Formula	Space group	Case	Theory	Remark	Ionization energy [eV]
CuWO4	P21/c	(001) surface, 10.5 Å film	HSE	not the ground state	8.20
TlFeBr3	Pnma	(010) surface, 3.8 Å film	GGA-PBEsol	-	4.76
Sn2Pt2SSe7	Cm	sheet, 2 layers	r²SCAN	doubtful	5.90
AsGa₄NP₂ (010) surface	Cm	film thickness 9.3 Å	HSE	-	5.76
γ-BrH₄N	-	atomically thin sheet, 1-layer	rev-vdW-DF2	-	7.18
SrSiAs2	-	(110) film, about 10 Å thick (on the ordered crystal's own axes), with P for the outermost As	HSE	-	4.52
Cd3STe2	Imm2	(100) surface, 11.1 Å film	LDA	-	5.65
CdMgTe₄Zn₂ (112̄0) surface	P3m1	film thickness 8.8 Å	LDA	-	5.67